First-principles data

Sr3ZrSn2O9 in Pmm2 | HSE06@PBE | calculated band gap 3.6 eV